DFT results

compound & symmetry & method & result \\
\hline
Ni$_2$MgGe & #194 & r²SCAN & bulk resistivity times mean free path along the axis where the product is largest 12.2 ×10⁻¹⁶ Ω m² \\
Mn2Ru & Fd-3m & r²SCAN & CIELAB lightness L* 82; a* (CIELAB colour) 1; CIELAB b* 1; CIELAB chroma C* 1 \\
Ga$_3$MnSc$_4$ & #166 & r²SCAN & bulk resistivity times mean free path along the axis where the product is largest 17.2 ×10⁻¹⁶ Ω m²; current spin polarization 60 % \\
scheelite-type CrYO$_4$ & - & r2SCAN+U & stiffness coefficient c$_{16}$ 28.5 GPa \\
Rb2Au2PaTe4 & C2/m & r2SCAN+rVV10 & calculated E$_{gap}$ 0.6 eV \\
BaRhP$_2$O$_8$ & #12 & r²SCAN & stiffness coefficient c$_{11}$ 108 GPa; stiffness coefficient c$_{12}$ 53.3 GPa; stiffness coefficient c$_{13}$ 29.4 GPa; stiffness coefficient c$_{22}$ 209 GPa; stiffness coefficient c$_{23}$ 73.5 GPa; stiffness coefficient c$_{33}$ 119 GPa \\
Al$_2$MgLa$_3$O$_9$ & #164 & r²SCAN & interband ε$_2$ at 3 eV 0.04; interband ε$_2$ at 5 eV 1.1 \\
LaRh2O5 & Pnma & r²SCAN & Bader partial charge averaged over La sites 2.18 e; Bader partial charge averaged over Rh sites 1.48 e; Bader partial charge averaged over O sites -1.03 e \\
Ca$_5$SrBa$_5$ & #187 & r²SCAN & DOS at the Fermi level 0.74 per eV per atom \\
Ca4Pd2Ga3 & C2/m & r²SCAN & CIELAB lightness L* 84; a* (CIELAB colour) -2; CIELAB b* 10; CIELAB chroma C* 10 \\
Bi$_2$OF$_4$ & #15 & r²SCAN & r2SCAN-calculated gap in the absence of spin-orbit effects 4.88 eV \\
Y3MgPd2CuAl2 & Amm2 & r²SCAN & PDOS(E$_F$) of yttrium 4d orbitals per eV per atom of Y 0.91; PDOS(E$_F$) of palladium 4d orbitals per eV per atom of Pd 0.16; PDOS(E$_F$) of copper 3d orbitals per eV per atom of Cu 0.099; PDOS(E$_F$) of aluminum 3p orbitals per eV per atom of Al 0.62 \\
In$_2$ScSr & #51 & r²SCAN & ε$_1$ at 633 nm 0.03; imaginary part of the dielectric function at 633 nm 21 \\
C18H28CuN6O10 & P-1 & r2SCAN+rVV10 & Cu atomic magnetic moment μ(Cu) 0.64 Bohr magnetons \\
C12H10Br2FeN2O6 & P21/c & r2SCAN+rVV10 & hole effective mass along c 30 m_e \\
Rh$_3$RuLa$_2$Si$_4$ & #115 & r²SCAN & K$_0$ 134 GPa \\